[r²SCAN ΔSCF on r²SCAN+rVV10 geometries] TiN(111), with a full layer of NH in the places of the next N, Cl atom (bonded to Al; accepting 2 H bonds from N) of intact adsorbed AlMe2Cl, coverage 1.08 per nm² (remark: its lab check passed, but had no case like this; an idealized termination; a bond of the surface opens; the hole is probably overscreened in this small cell): Cl 2p3/2 binding energy (referenced to the Fermi level, calibrated to one measured line) = 198.84 eV